Calculated properties

## the gas-phase dissociative electron attachment e⁻ + CHF=CH → CHFC + H⁻, parent molecule: 2-fluorovinyl radical
PBE0-D3(BJ)//ωB97X-D3(BJ) results
remark: not checked against measurements
thermochemical threshold E_th(0 K): 3.65 eV

## Ga-doped SrHfO3 perovskite with 1 Ga on Hf sites and 1 interstitial hydrogen per 8 f.u., relaxed to zero stress, lowest-energy configuration sampled, SG P1
DD-PBE0 on r²SCAN+rVV10 geometries results
remark: not checked against measurements
calculated energy gap: 6.37 eV

## TeS⁻ → S⁻ + Te (gas phase)
ωB97M-V//ωB97X-D3(BJ) results
remark: not checked against measurements
ΔE of dissociation at 0 K: 3.09 eV

## 1L-ZrSe2 on polar 1L-In2S3 (α-In2Se3 type), (1×1) on (1×1), polar sheet strained to be commensurate, on flipping its out-of-plane polarisation from away to towards ZrSe2
HSE06-D3(BJ) on r²SCAN+rVV10 geometries results
remark: not checked against measurements
change in areal energy density: 0.90 meV Å⁻²

## amorphous SiO2 with 4.1 OH per nm², reaction O-H* + O-Hf(NEtMe)3* → (O)2Hf(NEtMe)2* + HNEtMe (later ligand exchange; following O-H* + Hf(NEtMe)4 → O-Hf(NEtMe)3* + HNEtMe; the grafted Hf is bonded to one O of the surface), 1.45 nm² cell
ωB97M-V//r²SCAN+rVV10 results
remark: not checked against measurements; may be largely strain; one patch of a glass that a learned potential made
net reaction energy to the desorbed, separated products: -0.07 eV
reaction energy ΔE before by-product desorption, products adsorbed: -0.76 eV
desorption energy of the gaseous product: 0.69 eV

## Y_i in amorphous TaN, initially placed in the largest voids and relaxed, averaged over sites
DFT-r2SCAN results
remark: this method missed its lab check; a learned potential made the glass; single hops understate the barrier to diffusion
minimum single-hop barrier: 2.88 eV
saddle-point energy of the lowest-barrier hop relative to bulk Y: 1.83 eV

## low-density amorphous structure of InGaZnO4 at 5.53 grams per cubic centimetre, Zn atom (with a share of the trapped electrons; neighbours O at 1.97, 2.06 and 2.09 Å; nearest metal In at 2.58 Å; 2.43 Å from the defect) at interstitial H (charge -1; as a hydroxyl; nearest metals Zn at 2.4 Å, Zn at 2.5 Å, Zn at 2.7 Å, In at 3.2 Å and Ga at 3.3 Å)
HSE06 on r²SCAN geometries results
remark: such values missed their lab check; a learned potential made the glass; it may ionize in a larger cell; metals trap two of the electrons, and in HSE06 such forms are almost never as stable as charge +1; includes a lasting rearrangement of the glass
⁶⁷Zn quadrupolar coupling constant C_Q: 20.5 MHz
asymmetry η_Q of the quadrupole coupling tensor: 0.56

## monoclinic HfO2 (space group P21/c, no. 14), carbon interstitial defect, charge +2, C1 symmetry, local vibrational mode: the highest of 3
RPBE at r²SCAN's lattice results
remark: its lab check passed, but had no case like this
harm. freq.: 1246 1/cm